Within DFT-LDA, a (110)-oriented surface of zinc-blende CuCl (5.6 Å thick layer) is found to have an electron affinity (EA) of 4.17 eV.
A (110) film of Ge2N2O (about 9 Å thick, with Sb for the outermost N) was studied in r²SCAN, where its electron affinity (EA) equals 4.52 eV.
A (100)-oriented surface of tetragonal HfO₂ (9.0 Å thick layer) was studied in HSE06@PBE, where its electron affinity (EA) equals 1.50 eV. Measurements on HfO2 (phase not stated) find an electron affinity of 2.7 eV.
A nanosheet of ZrHfS₂Se₂ in No. 8 (1 monolayer) was studied in PBE+D3(BJ), where its electron affinity (EA) equals 5.11 eV.
Within PBE+D3(BJ), the (10-10) surface of wurtzite AlP in P63mc (6.6 Å film) is found to have an electron affinity (EA) of 3.80 eV.
A (100)-oriented surface of TlCsP₂S₆ in No. 44 (10.6 Å thick layer) was studied in GGA-PBEsol, where its electron affinity (EA) equals 4.12 eV.
A nanosheet of MoWTe₄ in No. 8 (4 ML) was studied in r2SCAN+rVV10 (remark: doubtful), where its electron affinity (EA) equals 4.01 eV.
Within HSE06@PBE, a nanosheet of Sb₂SSeI₂ in No. 26 (1 monolayer) is found to have an electron affinity (EA) of 4.12 eV.
Within HSE06@PBE, a (110)-oriented slab of AlAs (thickness: approx. 14 Å) is found to have an electron affinity (EA) of 4.29 eV.
Within GGA-PBEsol, a (112̄0)-oriented surface of wurtzite CdTe in No. 186 (6.9 Å thick layer) is found to have an electron affinity (EA) of 3.62 eV. In the lab, CdTe (zinc blende, F-43m) shows an electron affinity of 4.3 eV.
Within HSE, a nanosheet of InAlTeSe (remark: doubtful) is found to have an electron affinity (EA) of 3.61 eV.
A (110)-oriented surface of GeSiC₂ in No. 122 (d_slab = 9.5 Å, hydrogen termination) was studied in HSE06@PBE, where its electron affinity (EA) equals 2.30 eV.
Within r2SCAN+rVV10, a nanosheet of 2H-WSSe (1 monolayer) (remark: doubtful) is found to have an electron affinity (EA) of 3.33 eV.
Within GGA-PBEsol, a nanosheet of MgI₂ is found to have an electron affinity (EA) of 2.77 eV.
A nanosheet of Ge₂MoCrTe₆ in No. 146 (1 monolayer) was studied in PBE+D3(BJ), where its electron affinity (EA) equals 4.82 eV.
A nanosheet of Sn₂SeTe in No. 12 (1 monolayer) was studied in rev-vdW-DF2, where its electron affinity (EA) equals 3.63 eV.
Within HSE06@PBE, a nanosheet of Hf₃S₅Se in No. 146 (2 ML) is found to have an electron affinity (EA) of 4.73 eV.
The (11-20) surface of GeSiCSn in R3m (3.7 Å film) was studied in GGA-PBEsol, where its electron affinity (EA) equals 4.12 eV.
The (110) surface of HfGeTe4 in Cmc21 (11.5 Å film) was studied in HSE06@PBE, where its electron affinity (EA) equals 3.90 eV.
A (11-20) film of MgSe (about 8 Å thick) was studied in PW91, where its electron affinity (EA) equals 3.54 eV.
A (001)-oriented surface of rock-salt ZnO in No. 225 (6.4 Å thick layer) was studied in GGA-PBE, where its electron affinity (EA) equals 4.58 eV. Measurements on ZnO (phase not stated) find an electron affinity of 4.1 eV (from conduction band level relative to vacuum).
The (10-10) surface of InGaBiI in P63mc (4.4 Å film) was studied in GGA-PBE, where its electron affinity (EA) equals 4.50 eV.
Within PBE0@PBE, a (112̄0)-oriented surface of SnNaP in No. 186 (9.8 Å thick layer) is found to have an electron affinity (EA) of 3.17 eV.
Within revTPSS, a (112̄0)-oriented surface of AlGa₂In₂Sb₅ in No. 160 (4.5 Å thick layer) is found to have an electron affinity (EA) of 3.73 eV.
Within GGA-PBEsol, the (110) surface of InGaAlP3 in C2221 (10.6 Å film) is found to have an electron affinity (EA) of 4.37 eV.
Within HSEsol, a (100)-oriented surface of CrCS in No. 31 (4.3 Å thick layer) (remark: doubtful: this k-mesh is coarse for a metal) is found to have an electron affinity (EA) of 4.12 eV.
The (111) surface of antifluorite Li2Te in Fm-3m (7.4 Å film) was studied in HSE06@PBE, where its electron affinity (EA) equals 1.34 eV.
Within r²SCAN, a (112̄0)-oriented surface of Cd₅S₃SeTe in No. 160 (8.5 Å thick layer) is found to have an electron affinity (EA) of 4.10 eV.
The (11-20) surface of CsK3Cl4 in R-3m (4.6 Å film) was studied in WC, where its electron affinity (EA) equals 0.51 eV.
A (112̄0)-oriented surface of In₃P₂As in No. 156 (4.3 Å thick layer) was studied in HSE06@PBE, where its electron affinity (EA) equals 3.33 eV.
The (111) surface of antifluorite Mg2Sn in Fm-3m (7.8 Å film) was studied in r²SCAN, where its electron affinity (EA) equals 2.84 eV.
Within DFT-LDA, a nanosheet of 4H-CdI₂ in No. 186 (2 ML) is found to have an electron affinity (EA) of 4.15 eV.